Calculated properties

Within DFT-LDA, Rb2NaTlI4 in No. 10 is found to have an average volume per atom of 39.7 Å^3/atom. CsSrInCl6 in P312 was studied in r²SCAN, where its average volume per atom equals 37.3 Å^3/atom. YNiAs in No. 194 was studied in mBEEF, where its average volume per atom equals 18.0 Å^3/atom. Within GGA-PBEsol, SrCaAgBi in No. 216 is found to have an average volume per atom of 28.9 Å^3/atom. Within PET-OMat-S (machine-learned potential), MgHgSe2 in I-42d is found to have an average volume per atom of 28.8 Å^3/atom. Within optPBE-vdW, Ba2IrCu in R3m is found to have an average volume per atom of 35.2 Å^3/atom. Within MACE-MPA-0 (machine-learned potential), Ca2SiGeO6 in Fm-3m is found to have an average volume per atom of 10.0 Å^3/atom. Within r²SCAN, Ba2ZrTaO6 in No. 225 is found to have an average volume per atom of 14.3 Å^3/atom.